r2SCAN+rVV10 gives Sc-substituted GaN in the layered hexagonal phase, kept flat, with Sc at 16.7% cation-site occupancy (epitaxially strained to the (0001) plane of the wurtzite phase at +3% biaxial strain, single Ga$_{40}$Sc$_{8}$N$_{48}$ SQS) a mean Bader net atomic charge on gallium of 1.69 e, a mean Bader net atomic charge on scandium of 1.90 e and a mean Bader net atomic charge on nitrogen of -1.73 e. RPBE//rev-vdW-DF2 predicts that CH$_{3}$C on Si-terminated NbSi$_{2}$(10$\bar{1}$2) (remark: the same calculation in rev-vdW-DF2 missed its lab check) has a formation energy relative to CH$_{4}$(g) and H$_{2}$(g) of 2.03 eV. r2SCAN+rVV10 on r2SCAN geometries predicts that interstitial Cu in amorphous Si$_{4}$O$_{5}$N$_{2}$ (most stable site in each amorphous cell, cell-averaged) (remark: not checked against measurements; a learned potential made the glass; a charge between them is left out, as it didn't stay on the guest) has a (+/−) level relative to the valence band maximum of 2.55 eV. HSE06 on r2SCAN+rVV10 geometries gives a free-standing (11-20) film of 3 cation layers cut from wurtzite (P63mc) GaN (bare) (remark: this method missed its lab check; the k-mesh can miss a band edge) an ionization energy from the bulk VBM averaged over both surfaces of 6.24 eV. HSE06 predicts that Zn on Si's site in β-Si3N4 (space group P63/m) (net spin 1 μB at charge +1 and 2 μB at charge 0) (remark: the spin is unsure; a lower electronic state was found; one vibration describes it poorly; such values missed their lab check) has an effective harmonic phonon energy of the q = +1 potential energy curve in the +1/0 configuration coordinate diagram of 84 meV, a Huang-Rhys parameter for charge state 0, from the relaxed geometry of charge state +1 of 110, an effective harmonic phonon energy of the q = 0 potential energy curve in the +1/0 configuration coordinate diagram of 36 meV and a PL band width W(0 K) for electron capture by the +1 state of 0.88 eV. PBEsol on r2SCAN geometries predicts that Mo on Zr's site in ZrN (space group Fm-3m) (remark: not checked against measurements) has an E$_{sol}$(Mo), μ_Mo = E$_{bulk}$(Mo), μ_Zr = E$_{bulk}$(Zr) of 3.20 eV. PBEsol ΔSCF on r2SCAN+rVV10 geometries gives a C atom (in C6H18HfN3; bonded to 3 H and N; one of 6 alike) of the adsorbed product of the step Ge-H* + Hf(NMe2)4 → Ge-Hf(NMe2)3* + HNMe2 on H-covered Ge(100)-p(2×1) with all dimers doubly occupied (one H per dimer Ge) (adsorption density 0.78 nm⁻²) (remark: not checked against measurements; the product may have lower forms) a C 1s core-electron binding energy shift (ΔCEBE) relative to C coordinated by 3 H and one N in the free TDMAH molecule of -0.12 eV. r2SCAN predicts that interstitial H in amorphous In-Zn oxide (In:Zn = 2:1) (charge -1, with H bonded to In at 1.87 Å, In at 2.03 Å, and 2.34 Å from the nearest O) (remark: a learned potential made the glass; this method's wavenumbers just missed their lab check) has a harmonic ν$_{max}$ of H of 1337 cm⁻¹ and a Bader charge of H of -0.44 e.